ScZrTaO6 in P42nm by PBEsol -> elastic tensor component C13 144.1 GPa, elastic tensor component C33 449.5 GPa, elastic tensor component C44 93.08 GPa, Voigt-Reuss-Hill Poisson ratio ν_VRH 0.300, polycrystalline longitudinal elastic wave velocity vl 7.315 km/s, aggregate shear-wave velocity VS 3.907 km/s